the zinc cadmium scandium selenide ZnCdSc4Se8 [C2] was studied in GGA-PBEsol, where its density equals 4.225 g/cm³, its mean distance to the nearest neighbour equals 2.519 Å, its lattice constant a equals 8.243 Å, its lattice constant b equals 11.69 Å, its lattice constant c equals 8.075 Å and its β of the conventional cell equals 90.77 °.